Within LAK on r2SCAN geometries, a metal with a share of the trapped electrons at an O vacancy (charge 0) in amorphous multicomponent oxide with In, Ga and Zn cations in a mole ratio of 2:1:2 (remark: such values missed their lab check; a learned potential made the glass; some sites may ionize in a larger cell; some sites include a lasting rearrangement of the glass) is found to have a mean absolute ⁶⁷Zn quadrupolar coupling constant C_Q over 12 sites where that atom is Zn of 26.5 MHz, a smallest absolute ⁶⁷Zn quadrupole coupling constant C_Q among 12 sites occupied by Zn of 11.8 MHz, a maximum magnitude of the ⁶⁷Zn quadrupolar coupling constant C_Q over 12 sites where that atom is Zn of 49.5 MHz, a ⁶⁷Zn NQCC (C_Q) magnitude scatter (1σ, N = 12 Zn sites) of 12.0 MHz, a magnitude of the ⁷¹Ga quadrupole coupling constant C_Q, averaged over 16 sites where the metal is Ga of 19.7 MHz and a magnitude of the weakest ⁷¹Ga NMR quadrupolar coupling C_Q among 16 such Ga sites of 11.0 MHz.
Within HSE06 on r2SCAN geometries, a metal with a share of the trapped electrons at an O vacancy holding one H (charge -1; with two electrons trapped on metals) in amorphous Ga-Zn oxide (Ga:Zn = 2:1) (remark: such values missed their lab check; a learned potential made the glass; some sites may ionize in a larger cell; some sites include a lasting rearrangement of the glass) is found to have a mean absolute ⁶⁷Zn quadrupolar coupling constant C_Q over 11 sites where that atom is Zn of 25.8 MHz, a smallest absolute ⁶⁷Zn quadrupole coupling constant C_Q among 11 sites occupied by Zn of 13.5 MHz, a maximum magnitude of the ⁶⁷Zn quadrupolar coupling constant C_Q over 11 sites where that atom is Zn of 45.3 MHz, a ⁶⁷Zn NQCC (C_Q) magnitude scatter (1σ, N = 11 Zn sites) of 10.9 MHz, a magnitude of the ⁷¹Ga quadrupole coupling constant C_Q, averaged over 40 sites where the metal is Ga of 25.8 MHz and a magnitude of the weakest ⁷¹Ga NMR quadrupolar coupling C_Q among 40 such Ga sites of 12.2 MHz.